DFT results

formula	system	theory	remark	result
gaseous c-C4H3F5⁻	doublet, much stretched, anion of: 1,1,2,2,3-pentafluorocyclobutane	ωB97X-D3(BJ)	the ion is at best metastable	zero-point vibrational energy (ZPVE) 1.808 eV
O-vacancy defect with NH added, near the a-SiO2/a-InGaZnO4 heterointerface	1.3 Å into the amorphous InGaZnO4 from interface 1	hybrid DFT (HSE06)	one site in one model; the passivant doesn't stay bonded at the defect	total spin magnetic moment (q = +4) 2 Bohr magnetons; largest local magnetic moment by Hirshfeld analysis, on N, charge state +4 1.11 Bohr magnetons
a-In-Zn-O (cation ratio In:Zn = 1:2)	O atom (of those within 4 Å) whose 1s level changes most at an O vacancy (charge +2)	LAK on r2SCAN geometries	such values missed their lab check; a learned potential made the glass; some sites aren't minima in HSE06; some sites include a lasting rearrangement of the glass	average absolute ¹⁷O quadrupole coupling constant C_Q for 8 sites 3.32 MHz; ¹⁷O C_Q magnitude (min of 8 sites) 1.46 MHz; ¹⁷O C_Q magnitude (max of 8 sites) 5.06 MHz; 1σ scatter of absolute ¹⁷O C_Q values over 8 sites 1.20 MHz
W(110) (clean surface)	reaction benzaldehyde → C7H5O* + H* (by C-H scission), 1.13 nm² cell	optB88-vdW//r2SCAN+rVV10	r2SCAN+rVV10 missed its lab check on barriers; a lower path may exist	activation barrier from the adsorbed state 0.66 eV; apparent activation energy relative to the separated reactants -3.21 eV